Rb₄Ge(P₂S₆)₂ in C2/c by rVV10 => unit cell dimension a 12.138 Å, b-axis length 7.992 Å, unit cell dimension c 23.650 Å, β 99.53 deg
stibnite Sb₂S₃ by r2SCANh => ΔHf -0.29 eV atom⁻¹ [experiment: formation enthalpy -0.2939 eV/atom (298 K)]